DFT results

crystal & symmetry & system & functional & computed E$_g$^dir [eV] \\
\hline
monoclinic LaTaO$_4$ (lanthanum orthotantalate) & #13 & (010) slab, film thickness 11.3 Å & PBE0@PBE & 6.814 \\